Calculated properties

Zr2PtZn (space group #38) / r²SCAN / Zr 4d orbital occupancy per atom 3.2 / occupied Zr 4d band centre relative to E_F -2.13 eV / Pt 5d orbital occupancy per atom 8.9 / occupied Pt 5d band centre relative to E_F -4.16 eV / Zn 3d orbital occupancy per atom 9.9 / occupied Zn 3d band centre relative to E_F -7.42 eV
C10H6Cl2N2S2 (space group #2) / r2SCAN+rVV10 / C 2p orbital occupancy per atom 2.6 / DOS-weighted average of E − E_VBM over occupied C 2p states -5.38 eV / H 1s orbital occupancy per atom 0.7 / DOS-weighted average of E − E_VBM over occupied H 1s states -6.09 eV / N 2p orbital occupancy per atom 3.5 / DOS-weighted average of E − E_VBM over occupied N 2p states -3.81 eV
Nd2MoC2 (space group #136) / r²SCAN / Nd 5d orbital occupancy per atom 2.2 / Mo 4d orbital occupancy per atom 4.9 / occupied Mo 4d band centre relative to E_F -3.06 eV / C 2p orbital occupancy per atom 3.1 / occupied C 2p band centre relative to E_F -3.22 eV
PtGeO4 (space group #12) / r2SCAN+rVV10 / Pt 5d orbital occupancy per atom 7.6 / DOS-weighted average of E − E_VBM over occupied Pt 5d states -3.52 eV / Ge 4s orbital occupancy per atom 0.7 / DOS-weighted average of E − E_VBM over occupied Ge 4s states -7.65 eV / Ge 4p orbital occupancy per atom 0.9 / DOS-weighted average of E − E_VBM over occupied Ge 4p states -5.15 eV
Sc4Au3Ge (space group #166) / r²SCAN / Sc 3d orbital occupancy per atom 1.9 / occupied Sc 3d band centre relative to E_F -2.37 eV / Au 5d orbital occupancy per atom 9.6 / occupied Au 5d band centre relative to E_F -5.18 eV / Ge 4s orbital occupancy per atom 1.5 / occupied Ge 4s band centre relative to E_F -8.82 eV
Ba6Si2I3Cl (space group #12) / r2SCAN+rVV10 / Ba 5p orbital occupancy per atom 6.0 / occupied Ba 5p band centre relative to E_F -14.11 eV / Si 3p orbital occupancy per atom 4.4 / occupied Si 3p band centre relative to E_F -0.51 eV / I 5p orbital occupancy per atom 5.7 / occupied I 5p band centre relative to E_F -4.74 eV
PdSnS4 (space group #12) / r2SCAN+rVV10 / Pd 4d orbital occupancy per atom 8.5 / DOS-weighted average of E − E_VBM over occupied Pd 4d states -4.14 eV / Sn 5s orbital occupancy per atom 1.2 / DOS-weighted average of E − E_VBM over occupied Sn 5s states -8.02 eV / Sn 5p orbital occupancy per atom 2.0 / S 3p orbital occupancy per atom 4.4
Ba2PaIrO6 (space group #225) / r²SCAN / Ba 5p orbital occupancy per atom 5.9 / DOS-weighted average of E − E_VBM over occupied Ba 5p states -12.98 eV / Pa 6d orbital occupancy per atom 1.7 / DOS-weighted average of E − E_VBM over occupied Pa 6d states -4.87 eV / Pa 5f orbital occupancy per atom 1.6 / DOS-weighted average of E − E_VBM over occupied Pa 5f states -3.63 eV
HgSe2·2NH3 (space group P-1) / r2SCAN+rVV10 / Hg 5d orbital occupancy per atom 9.9 / DOS-weighted average of E − E_VBM over occupied Hg 5d states -6.82 eV / N 2p orbital occupancy per atom 4.4 / DOS-weighted average of E − E_VBM over occupied N 2p states -5.87 eV / H 1s orbital occupancy per atom 0.5 / DOS-weighted average of E − E_VBM over occupied H 1s states -7.64 eV
CaMg30CoO32 (space group P4/mmm) / r2SCAN+U / Co 3d orbital occupancy per atom 7.2 / DOS-weighted average of E − E_VBM over occupied Co 3d states -2.30 eV / O 2p orbital occupancy per atom 5.5 / DOS-weighted average of E − E_VBM over occupied O 2p states -2.52 eV
Sr2AgSi3 (space group Fddd) / r²SCAN / Ag 4d orbital occupancy per atom 9.8 / occupied Ag 4d band centre relative to E_F -5.55 eV / Si 3p orbital occupancy per atom 3.5 / occupied Si 3p band centre relative to E_F -2.83 eV
Cs4Hg2ZnBi2 (space group #12) / r2SCAN+rVV10 / Cs 5p orbital occupancy per atom 6.0 / DOS-weighted average of E − E_VBM over occupied Cs 5p states -9.63 eV / Hg 5d orbital occupancy per atom 10 / DOS-weighted average of E − E_VBM over occupied Hg 5d states -6.91 eV / Zn 3d orbital occupancy per atom 10 / DOS-weighted average of E − E_VBM over occupied Zn 3d states -7.18 eV
BaSn3S4 (space group #6) / r2SCAN+rVV10 / Ba 5p orbital occupancy per atom 6.0 / DOS-weighted average of E − E_VBM over occupied Ba 5p states -12.92 eV / Sn 5s orbital occupancy per atom 1.7 / DOS-weighted average of E − E_VBM over occupied Sn 5s states -5.95 eV / Sn 5p orbital occupancy per atom 1.9 / S 3p orbital occupancy per atom 4.8
Sc2ZrPd3 (space group #123) / r²SCAN / Sc 3d orbital occupancy per atom 1.7 / occupied Sc 3d band centre relative to E_F -2.50 eV / Zr 4d orbital occupancy per atom 3.0 / occupied Zr 4d band centre relative to E_F -2.16 eV / Pd 4d orbital occupancy per atom 9.3 / occupied Pd 4d band centre relative to E_F -3.71 eV
Sr2Ca2Pd3 (space group #12) / r²SCAN / Pd 4d orbital occupancy per atom 9.7 / occupied Pd 4d band centre relative to E_F -2.93 eV
LiIn3Cl4 (space group #31) / r2SCAN+rVV10 / In 5s orbital occupancy per atom 1.7 / DOS-weighted average of E − E_VBM over occupied In 5s states -2.88 eV / In 5p orbital occupancy per atom 1.0 / Cl 3p orbital occupancy per atom 5.5 / DOS-weighted average of E − E_VBM over occupied Cl 3p states -3.27 eV
CaYIn2Te4 (space group #10) / r2SCAN+rVV10 / Y 4d orbital occupancy per atom 1.9 / In 5s orbital occupancy per atom 1.7 / occupied In 5s band centre relative to E_F -3.68 eV / In 5p orbital occupancy per atom 1.3 / Te 5s orbital occupancy per atom 1.7 / occupied Te 5s band centre relative to E_F -11.06 eV
Ba2Pt4InGe3 (space group #115) / r²SCAN / Ba 5p orbital occupancy per atom 6.0 / occupied Ba 5p band centre relative to E_F -13.24 eV / Pt 5d orbital occupancy per atom 9.1 / occupied Pt 5d band centre relative to E_F -3.36 eV / In 5s orbital occupancy per atom 1.3 / occupied In 5s band centre relative to E_F -5.64 eV
MgMnAu2O6 (space group #15) / r2SCAN+U / Mn 3d orbital occupancy per atom 4.8 / DOS-weighted average of E − E_VBM over occupied Mn 3d states -3.89 eV / Au 5d orbital occupancy per atom 8.8 / DOS-weighted average of E − E_VBM over occupied Au 5d states -3.94 eV / O 2p orbital occupancy per atom 5.0 / DOS-weighted average of E − E_VBM over occupied O 2p states -3.37 eV
Fe3B7O13Cl (space group R3c) / r2SCAN+U / Cl 3p orbital occupancy per atom 5.6 / DOS-weighted average of E − E_VBM over occupied Cl 3p states -3.47 eV
TlBaTaSe4 (space group #11) / r2SCAN+rVV10 / Se 4p orbital occupancy per atom 4.7 / DOS-weighted average of E − E_VBM over occupied Se 4p states -1.63 eV
C8H5FO4 (space group P21/m) / r2SCAN+rVV10 / C 2p orbital occupancy per atom 2.5 / DOS-weighted average of E − E_VBM over occupied C 2p states -4.90 eV / H 1s orbital occupancy per atom 0.6 / DOS-weighted average of E − E_VBM over occupied H 1s states -6.30 eV / O 2p orbital occupancy per atom 4.7 / DOS-weighted average of E − E_VBM over occupied O 2p states -3.83 eV
Li4GaSbO6 (space group #5) / r²SCAN / Sb 5p orbital occupancy per atom 1.1 / DOS-weighted average of E − E_VBM over occupied Sb 5p states -4.01 eV / O 2p orbital occupancy per atom 5.1 / DOS-weighted average of E − E_VBM over occupied O 2p states -1.80 eV
Pd7ZnSb2Te2 (space group #139) / r²SCAN / Sb 5p orbital occupancy per atom 3.2 / occupied Sb 5p band centre relative to E_F -3.28 eV / Te 5s orbital occupancy per atom 1.8 / occupied Te 5s band centre relative to E_F -11.58 eV / Te 5p orbital occupancy per atom 4.1 / occupied Te 5p band centre relative to E_F -3.37 eV
K2USe3 (space group C2/m) / r2SCAN+rVV10 / K 3p orbital occupancy per atom 6.0 / occupied K 3p band centre relative to E_F -14.17 eV / U 6d orbital occupancy per atom 2.3 / U 5f orbital occupancy per atom 2.9 / occupied U 5f band centre relative to E_F -0.99 eV / Se 4p orbital occupancy per atom 4.7
Nb7Rh (space group #166) / r²SCAN / Nb 4d orbital occupancy per atom 4.2 / occupied Nb 4d band centre relative to E_F -1.86 eV / Rh 4d orbital occupancy per atom 8.1 / occupied Rh 4d band centre relative to E_F -3.08 eV
TaRhGa (space group #194) / r²SCAN / Ta 5d orbital occupancy per atom 3.9 / occupied Ta 5d band centre relative to E_F -2.96 eV / Rh 4d orbital occupancy per atom 8.3 / occupied Rh 4d band centre relative to E_F -3.31 eV / Ga 4s orbital occupancy per atom 1.1 / occupied Ga 4s band centre relative to E_F -8.02 eV
Sr3Ag7Zn2 (space group #166) / r²SCAN / Ag 4d orbital occupancy per atom 9.9 / occupied Ag 4d band centre relative to E_F -5.03 eV / Zn 3d orbital occupancy per atom 10 / occupied Zn 3d band centre relative to E_F -7.62 eV
Zn2In2O5 (space group #160) / r²SCAN / Zn 3d orbital occupancy per atom 9.9 / DOS-weighted average of E − E_VBM over occupied Zn 3d states -4.13 eV / In 5s orbital occupancy per atom 0.5 / DOS-weighted average of E − E_VBM over occupied In 5s states -4.83 eV / In 5p orbital occupancy per atom 0.7 / DOS-weighted average of E − E_VBM over occupied In 5p states -3.22 eV
Y2TaRu3 (space group #65) / r²SCAN / Y 4d orbital occupancy per atom 2.1 / occupied Y 4d band centre relative to E_F -2.22 eV / Ta 5d orbital occupancy per atom 3.6 / occupied Ta 5d band centre relative to E_F -2.90 eV / Ru 4d orbital occupancy per atom 7.4 / occupied Ru 4d band centre relative to E_F -2.16 eV
Tl3InSn3S8 (space group #166) / r2SCAN+rVV10 / Sn 5s orbital occupancy per atom 1.4 / occupied Sn 5s band centre relative to E_F -7.65 eV / Sn 5p orbital occupancy per atom 1.9 / S 3p orbital occupancy per atom 4.6 / occupied S 3p band centre relative to E_F -3.73 eV
AuBi2Se (space group #166) / r2SCAN+rVV10 / Se 4p orbital occupancy per atom 4.4 / occupied Se 4p band centre relative to E_F -3.24 eV